{"formula": "(010) WAlO4 surface", "sg": "P21/c", "case": "film 6.8 angstroms in thickness", "xc": "HISS", "remark": "doubtful: it includes the strain energy of another functional's geometry", "specific surface energy [J m⁻²]": 1.14}
{"formula": "(110) antifluorite Mg2Ge surface", "case": "film 13.5 angstroms in thickness", "xc": "PET-MAD-S 1.6+D3(BJ) (machine-learned potential)", "specific surface energy [J m⁻²]": 1.10}
{"formula": "(100) ordered In0.6Al0.4Sb surface", "sg": "I-4m2", "case": "film 4.5 angstroms in thickness", "xc": "DFT-HSE06", "specific surface energy [J m⁻²]": 0.41}
{"formula": "(001) Ti4MnSe8 surface", "sg": "F-43m", "case": "film 5.2 angstroms in thickness", "xc": "DFT-r2SCAN", "specific surface energy [J m⁻²]": 0.30}
{"formula": "(11-20) Y2CN2O2 surface", "sg": "P-3m1", "case": "film 3.7 angstroms in thickness", "xc": "MACE-MPA-0 (machine-learned potential)", "specific surface energy [J m⁻²]": 0.88}
{"formula": "(110) Nb4N5 surface", "sg": "I4/m", "case": "film 19.3 angstroms in thickness", "xc": "WC", "remark": "doubtful: it includes the strain energy of another functional's geometry", "specific surface energy [J m⁻²]": 2.55}
{"formula": "YMnAu4", "sg": "P4/mmm", "case": "(110) surface, 5.0 Å film", "xc": "DFT-r2SCAN", "specific surface energy [J m⁻²]": 0.90}
{"formula": "(100) PuRu2Si2 surface", "sg": "I4/mmm", "case": "film 8.2 angstroms in thickness", "xc": "DFT-r2SCAN", "remark": "doubtful: it includes the strain energy of another functional's geometry", "specific surface energy [J m⁻²]": 2.27}
{"formula": "(11-20) CaCoNi2Ga4 surface", "sg": "R-3m", "case": "film 4.0 angstroms in thickness", "xc": "DFT-PBEsol", "specific surface energy [J m⁻²]": 1.37}
{"formula": "TaCuZn2", "sg": "P4/mmm", "case": "(110) surface, 5.9 Å film", "xc": "MACE-MPA-0 (machine-learned potential)", "specific surface energy [J m⁻²]": 1.61}
{"formula": "(101) Zr5AlPb2 surface", "sg": "I4/mcm", "case": "film 12.3 angstroms in thickness", "xc": "MACE-MPA-0 (machine-learned potential)", "specific surface energy [J m⁻²]": 1.37}
{"formula": "Sc2CoAl4Ge2", "sg": "I4/mmm", "case": "(100) surface, 4.0 Å film", "xc": "PET-OMat-S (machine-learned potential)", "specific surface energy [J m⁻²]": 1.36}
{"formula": "SrNiAl2", "sg": "R-3m", "case": "(11-20) surface, 10.4 Å film", "xc": "MACE-MPA-0 (machine-learned potential)", "specific surface energy [J m⁻²]": 0.99}
{"formula": "(110) Mg5IrPd4 surface", "sg": "P4/mmm", "case": "film 9.0 angstroms in thickness", "xc": "DFT-r2SCAN", "specific surface energy [J m⁻²]": 1.41}
{"formula": "TiV6Mn2", "sg": "C2/m", "case": "(100) surface, 13.2 Å film", "xc": "r2SCAN+rVV10", "specific surface energy [J m⁻²]": 3.63}
{"formula": "(11-20) HgGe2S2 surface", "sg": "R-3m", "case": "film 7.1 angstroms in thickness", "xc": "optB88-vdW", "remark": "doubtful: it includes the strain energy of another functional's geometry", "specific surface energy [J m⁻²]": 0.50}